Calculated properties

Cl4MgRb2 (I4/mmm)
functional: r2SCAN+rVV10
calculated direct gap Eg^dir: 5.88 eV

GaHgSbTe (R3m)
functional: HSE
calculated direct gap Eg^dir: 0.14 eV
calculated band gap including spin-orbit coupling: 0.00 eV